{"compound": "decomposition of SiIN(CH3)2* into N(CH3)2* + SiI* on the Si-terminated (021) facet of TiSi2 in the C49 structure (cell axes a < c < b)", "method": "rev-vdW-DF2", "dTS(N-Si), breaking bond [Å]": 2.44, "modulus of the imaginary harmonic frequency of the transition structure on a rigid slab [cm^-1]": 110, "q_ads(TS), net Bader charge [e]": -0.85, "ZPVE correction to the forward barrier height [eV]": -0.05}
{"compound": "Me-amd* + SiH3* formation from SiH3N(C(CH3)(NCH3))(CH3)* on (111)-oriented, Si-terminated CoSi2", "system": "Me-amd: N,N'-dimethylacetamidinate", "method": "rev-vdW-DF2", "dTS(N-Si), breaking bond [Å]": 2.01, "modulus of the imaginary harmonic frequency of the transition structure on a rigid slab [cm^-1]": 254, "q_ads(TS), net Bader charge [e]": -0.31, "ZPVE correction to the forward barrier height [eV]": -0.04}
{"compound": "CoSi(100) surface reaction SiClN(C(CH3)(NCH(CH3)2))(CH(CH3)2) → iPr-amd + SiCl (Co/Si termination, all species adsorbed)", "system": "iPr-amd: N,N'-diisopropylacetamidinate", "method": "rev-vdW-DF2", "dTS(N-Si), breaking bond [Å]": 2.40, "modulus of the imaginary harmonic frequency of the transition structure on a rigid slab [cm^-1]": 94, "q_ads(TS), net Bader charge [e]": -0.37, "ZPVE correction to the forward barrier height [eV]": 0.01}
{"compound": "splitting of SiCl2N(CH3)2* into N(CH3)2* + SiCl2* on the mixed nickel/silicon-terminated NiSi(111) surface", "method": "rev-vdW-DF2", "dTS(N-Si), breaking bond [Å]": 2.80, "modulus of the imaginary harmonic frequency of the transition structure on a rigid slab [cm^-1]": 171, "q_ads(TS), net Bader charge [e]": -0.52, "ZPVE correction to the forward barrier height [eV]": -0.06}
{"compound": "SiBrN(CH3)2* dissociation to N(CH3)2* + SiBr* on Mo3Si(110)-Si", "method": "rev-vdW-DF2", "dTS(N-Si), breaking bond [Å]": 2.82, "modulus of the imaginary harmonic frequency of the transition structure on a rigid slab [cm^-1]": 124, "q_ads(TS), net Bader charge [e]": -0.84, "ZPVE correction to the forward barrier height [eV]": -0.06}
{"compound": "SiF3N(CH3)2* dissociation to N(CH3)2* + SiF3* on NiSi2(111)-Si", "method": "rev-vdW-DF2", "dTS(N-Si), breaking bond [Å]": 1.94, "modulus of the imaginary harmonic frequency of the transition structure on a rigid slab [cm^-1]": 72, "q_ads(TS), net Bader charge [e]": -0.43, "ZPVE correction to the forward barrier height [eV]": 0.01}
{"compound": "SiBr2N(CH3)2* dissociation to N(CH3)2* + SiBr2* on NbSi2(10-12)-Si", "method": "rev-vdW-DF2", "dTS(N-Si), breaking bond [Å]": 3.00, "modulus of the imaginary harmonic frequency of the transition structure on a rigid slab [cm^-1]": 35, "q_ads(TS), net Bader charge [e]": -0.90, "ZPVE correction to the forward barrier height [eV]": -0.05}